According to DFT (r2SCAN), CrMnGa (I4mm) has a Cr 3d partial density of states at the Fermi level per eV per Cr atom of 0.70, a Mn 3d partial density of states at the Fermi level per eV per Mn atom of 0.45, a Ga 4s partial density of states at the Fermi level per eV per Ga atom of 0.055 and a Ga 4p partial density of states at the Fermi level per eV per Ga atom of 0.27. According to DFT (r2SCAN), LiTa3O8 (P21/c) has a hole eff. mass (3° from c) of 2.2 m_0, a hole eff. mass (b direction) of 4.2 m_0 and a hole effective mass mh* at 3° from the (100) normal of 8.8 m_0. According to DFT (r2SCAN), Ni₇ZnAs₂ (I4/mmm) has an average Ni Bader charge of 0.02 e, an average Zn Bader charge of 0.31 e and an average As Bader charge of -0.24 e. At the hybrid DFT (HSE06) level, BaNiFeF₇ (Cc) shows a calculated min. direct gap of 3.61 eV. According to DFT (r2SCAN), La₃Mg₄Ir₄ (Immm) has an unscreened Drude plasma frequency ħω_p of 3.42 eV, a minimum unscreened plasma energy over polarizations of 2.93 eV, a lowest plasmon excitation energy of 9.15 eV, a Q_LSP (−ε′/ε″) at 633 nm of 0.05, a solar absorptance of an opaque sample of 41 % and a visible transmittance T_vis at a film thickness of 10 nm of 20 %. According to r²SCAN+U, CrRhTiO₆ (P4₂nm) has a net magnetization of 0.13 T and an electron spin polarisation at εF of 100 %. At the DFT (r2SCAN) level, Sc4Co2Ga5 (P2/m) shows a net magnetization of 0.069 T and an electron spin polarisation at εF of -17 %. According to r²SCAN+U shifted to the HSE06 gap, Ca₅CoO₆ (C2/m) has a direct absorption edge (α = 1 μm⁻¹) of 4.64 eV, a calculated absorption onset relative to the band gap of 0.38 eV, a direct absorption edge (α = 10 μm⁻¹) of 5.96 eV, a direct absorption coefficient at 589 nm of 0.00 per μm and a maximum theoretical PV efficiency for a 0.5-micrometer-thick absorber (direct absorption only) of 0.0 %. At the DFT (r2SCAN) level, Cu₃TiTe₂S₂ (Cmm2) shows a reflectance trough wavelength of 690 nm and a reflectance at the dip of 19 %. According to DFT (r2SCAN), NaPbGaF6 (P312) has a formation energy from the elements of -2.84 eV per atom. At the DFT (r2SCAN) level, Ce₃ONSe₂ (C2/m) shows a formation energy from the elements of -2.52 eV per atom. At the DFT (r2SCAN) level, Sc₃Mo₄ (I4/mmm) shows a N(EF) of 0.83 per eV per atom. According to r²SCAN+rVV10, Tl₃U₂NpTe₆ (C2/m) has a formation energy from the elements of -0.90 eV per atom. At the DFT (r2SCAN) level, VNiRhPt (I4̄m2) shows a V 3d PDOS per atom integrated over occupied states of 3.8, a V 3d-band center vs. EF (occupied states) of -2.38 eV, a Ni 3d PDOS per atom integrated over occupied states of 8.8, a Ni 3d-band center vs. EF (occupied states) of -1.85 eV, a Rh 4d PDOS per atom integrated over occupied states of 8.3 and a Rh 4d-band center vs. EF (occupied states) of -3.05 eV. According to DFT (r2SCAN), Y₃Ru₂Ge₄ (C2/m) (remark: metallic, and in good metals electrons carry most of the heat) has a bulk-to-shear modulus ratio of 1.93, a compressional wave velocity of 5.11 km/s, a transverse sound velocity of 2.83 km/s, a mean acoustic wave velocity of 3.15 km/s, a θD of 347 K and an amorphous limit of the lattice thermal conductivity of 0.82 W m-1 K-1. According to r²SCAN+rVV10, NiAuBi₃ (P2₁/m) has a N(EF) of 0.42 per eV per atom. At the DFT (r2SCAN) level, LiLa₂AgO₂S₂ (P4̄m2) shows a principal EFG component Vzz at the Li site of -0.021 ×10²¹ V/m², an electric field gradient asymmetry η at the lithium nucleus of 0.00, a modulus of the lithium nuclear quadrupole coupling e²Qq/h of 0.020 MHz, a highest Li NQR frequency of 0.010 MHz, a principal EFG component Vzz at the Ag site of -1.92 ×10²¹ V/m² and an electric field gradient asymmetry η at the silver nucleus of 0.00. According to r²SCAN shifted to the HSE06 gap, Ca(HF2)F (Cmce) has a n∞ of 1.45, an electronic contribution to the dielectric constant of 2.10, a refractive index at 589 nm of 1.46, a Δn (long-wavelength limit) of 0.072, a birefringence Δn at 589 nm of 0.074 and an Abbe number Vd of 110. At the hybrid DFT (HSE06) level, Na₂Sr₃Cl₈ (C2/m) shows a calculated min. direct gap of 6.53 eV and a calculated band gap in the presence of spin-orbit coupling of 6.52 eV. According to DFT (r2SCAN), ScNbN₂ (P6₃/mmc) has a mean atomic volume of 10.8 Å³/atom. According to DFT (r2SCAN), CsC₂AsH₆Se₂ (C2/c) has a me* of 0.65 m_0. According to DFT (r2SCAN), monoclinic Cu₆Sn₅ has a C_abs/V of a small sphere in water (400–700 nm) of 12 μm²/μm³ and a C_abs/V of a small sphere in water (700–1350 nm) of 2.6 μm²/μm³. At the r²SCAN+U level, ZnCrPuO₆ (P3̄1c) shows a mean atomic volume of 11.4 Å³/atom. At the hybrid DFT (HSE06) level, Ba₂ZnTe₂F₂ (P4̄m2) shows a calculated min. direct gap of 2.39 eV, a calculated band gap in the presence of spin-orbit coupling of 2.12 eV and a calculated minimum direct band gap with spin-orbit coupling of 2.12 eV.